Calculated properties

At the HISS level, the (11-20) surface plane of MgN<sub>2</sub>Ti (R-3m, No. 166) (thickness t = 4.5 Å) (remark: doubtful: it includes the strain energy of another functional's geometry) shows a surface energy γ of 3.3 J m-2.
At the r2SCAN+SOC level, a neutral missing Al atom (V<sub>Al</sub>) (6-fold site) in Ag<sub>2</sub>Al<sub>7</sub>La<sub>2</sub>Sr (C2/m, No. 12) (cell size N<sub>atoms</sub> = 36) shows an average DOS within approximately ±0.4 eV of the Fermi level of 0.448 states/eV per atom.
At the HSE06 level, the (110) surface plane of Ba<sub>3</sub>LaMg<sub>4</sub> (P4/mmm, No. 123) (thickness t = 8.8 Å) shows an average DOS within approximately ±0.2 eV of the Fermi level of 1.077 states/eV per atom.
At the HSE06 level, Pt2Zr2TeS2Se5 (Pm) (remark: doubtful: it includes the strain energy of another functional's geometry) shows a formation energy per atom of -0.9 eV atom⁻¹.
According to AM05, the (10-10) surface plane of Ag<sub>3</sub>Mg<sub>4</sub>Pd<sub>2</sub> (P-3m1, No. 164) (thickness t = 3.9 Å) (remark: doubtful: it includes the strain energy of another functional's geometry) has a surface energy γ of 1.3 J m-2.
According to HSE06, a neutral P vacancy (site 1 of 3) in Al7P3As4 (R3m) (56-atom cell, from the pure elements) (remark: doubtful: it includes the strain energy of another functional's geometry) has an E<sub>f</sub> of 4.4 eV.
At the PBEsol level, a neutral missing Ga atom (V<sub>Ga</sub>) (next to 3 Pd, 2 Rh and 6 Ti) in Ga<sub>2</sub>PdRhTi<sub>2</sub> (P-6m2, No. 187) (36 atoms per supercell, pure elements as reference) shows an E<sub>f</sub> of 2.3 eV.
At the r2SCAN level, AsNZr<sub>2</sub> (P4/mmm, No. 123) (remark: doubtful: the cell and its end members may not have kept one structure) shows an E<sub>mix</sub> (ref. ZrN and ZrAs, both Fm-3m) of 579.9 meV per atom.
According to v2-sregTM, a neutral missing W atom (V<sub>W</sub>) (site 1 of 2) in C<sub>5</sub>MoNb<sub>2</sub>W<sub>2</sub> (P3m1, No. 156) (cell size N<sub>atoms</sub> = 40) has an average DOS within approximately ±0.4 eV of the Fermi level of 0.444 states/eV per atom.
At the r2SCAN level, the (100) surface plane of Cu<sub>2</sub>FeRh (I-4m2, No. 119) (thickness t = 3.7 Å) shows a net magnetic moment μ of 1.0 μB per atom.
At the LDA level, TaW2 (P21/m) shows a computed bandgap of 0.0 eV.
According to r2SCAN, ordered BaTa<sub>0.5</sub>Nb<sub>0.5</sub>O<sub>3</sub> (Fm-3m, No. 225) has a formation energy per atom of -3.2 eV atom⁻¹.
According to LDA, a neutral Sc-on-Pt antisite defect (Sc<sub>Pt</sub>) (11-fold site) in PPt<sub>5</sub>Sc (P4/mmm, No. 123) (cell size N<sub>atoms</sub> = 28) has an average DOS within approximately ±0.4 eV of the Fermi level of 0.318 states/eV per atom.
According to PET-MAD-S 1.6 (machine-learned potential), Ga on the Si site (Ga<sub>Si</sub>) (9-fold site) in Ni<sub>2</sub>PdSi<sub>4</sub> (R-3m, No. 166) (1/16 substitution) has a ΔE<sub>sub</sub> of -0.2 eV.
According to HSE06, the (11-20) surface plane of Ce<sub>2</sub>N<sub>2</sub>Se (P-3m1, No. 164) (thickness t = 3.9 Å) has a VBM depth below vacuum of 5.1 eV.
According to PBEsol, CuTa (P4/nmm, No. 129) has a lowest optical phonon frequency at Γ (imaginary shown as negative) of 86.39 cm^-1.
When N2Zn3 (Ia-3) is measured, the optical gap is 1.52 eV (film, direct transition assumed, optical absorption). At the HISS level, Se on the Zn site (Se<sub>Zn</sub>) in N<sub>2</sub>Zn<sub>3</sub> (Ia-3, No. 206) (1/24 substitution) shows a computed largest eigenvalue gap in the neighborhood of the Fermi level of 1.545 eV and a computed energy gap between occupied and unoccupied states of 1.545 eV.
At the evGW0@r2SCAN level, AsBiCd<sub>2</sub>O<sub>6</sub> (Cmc2<sub>1</sub>, No. 36) shows a computed largest eigenvalue gap in the neighborhood of the Fermi level of 4.043 eV and a computed energy gap between occupied and unoccupied states of 4.043 eV.
At the r2SCAN+rVV10 level, Ti on the In site (Ti<sub>In</sub>) in blue gold (AuIn<sub>2</sub>) (1/16 substitution) shows an average DOS within approximately ±0.4 eV of the Fermi level of 0.374 states/eV per atom.
At the r2SCAN+D3(BJ)+SOC level, Bi<sub>2</sub>Hg (P-3m1, No. 164) shows an average DOS within approximately ±0.2 eV of the Fermi level of 0.419 states/eV per atom.
At the HSE06 level, a two-dimensional crystal of H<sub>3</sub>HgP (P2<sub>1</sub>/m, No. 11) (1-layer slab) shows an electron affinity (EA) of 2.7 eV.
According to optPBE-vdW, a neutral O interstitial in RuNi3Si4 (R3) (32-atom cell, from the pure elements) (remark: doubtful: it includes the strain energy of another functional's geometry) has an E<sub>f</sub> of -0.5 eV.
At the PBEsol level, Hf on the Sc site (Hf<sub>Sc</sub>) in LaMgPd<sub>4</sub>Sc<sub>2</sub> (R-3m, No. 166) (1/8 substitution) shows an average DOS within approximately ±0.4 eV of the Fermi level of 0.647 states/eV per atom.
In experiments on bulk Y2O3 (Ia-3), the band gap is 5.6 eV (approximate value). At the r2SCAN+D3(BJ) level, the (10-11) surface of A-type Y2O3 (P-3m1) (5.5 Å film) shows a computed smallest valence-to-conduction band gap at the same k-point of 1.840 eV.
At the PBEsol level, Lu<sub>2</sub>S<sub>2</sub>Te (Immm, No. 71) shows a transverse sound velocity v<sub>t</sub> of the polycrystalline aggregate of 2.062 km/s and an elastic-constant Debye temperature T<sub>D</sub> of 227.2 K.
At the HSE06 level, Zn on the Tl site (Zn<sub>Tl</sub>) in Cl<sub>6</sub>ReTl<sub>2</sub> (Fm-3m, No. 225) (1/8 substitution) (remark: not the ground state; doubtful: the cell's symmetry or starting geometry may have kept it from a lower structure) shows a computed largest eigenvalue gap in the neighborhood of the Fermi level of 1.738 eV and a computed energy gap between occupied and unoccupied states of 1.738 eV.
According to r2SCAN+rVV10, the (100) surface plane of CuFeZr<sub>3</sub> (C2/m, No. 12) (thickness t = 11.8 Å) has an E<sub>vac</sub> − E<sub>F</sub> of 2.9 eV.
At the MACE-MPA-0 (machine-learned potential) level, Al<sub>6</sub>As<sub>5</sub>Se (C2/m, No. 12) shows an elastic-constant Debye temperature T<sub>D</sub> of 386.1 K.
At the HSE06+SOC level, Fr2VOF5 (I4mm) shows a computed largest eigenvalue gap in the neighborhood of the Fermi level of 4.594 eV and a computed energy gap between occupied and unoccupied states of 4.594 eV.
According to r2SCAN, Bi substituting for W in ZnWO4 (P2/c) (1 in 8) (remark: doubtful: two programs disagree under PBEsol) has a ΔE<sub>sub</sub> of 8.2 eV.
At the HSE06+D3(BJ) level, Nb on the Hf site (Nb<sub>Hf</sub>) (4-fold site) in ordered Hf<sub>0.5</sub>Zr<sub>0.5</sub>S<sub>1.5</sub>Te<sub>0.5</sub> (P2/m, No. 10) (1/4 substitution) shows a computed energy gap between occupied and unoccupied states of 0.000 eV.
At the vdW-DF-cx level, a neutral missing Ir atom (V<sub>Ir</sub>) in InIrO<sub>4</sub> (I4<sub>1</sub>md, No. 109) (cell size N<sub>atoms</sub> = 24) shows an average DOS within approximately ±0.4 eV of the Fermi level of 0.556 states/eV per atom.